Computed values

crystal	space group	method	remark	ω<sub>max</sub>(Γ) [1/cm]
Mo<sub>2</sub>AsN	P-6m2	PET-OMAD-S (machine-learned potential)	without LO-TO splitting	489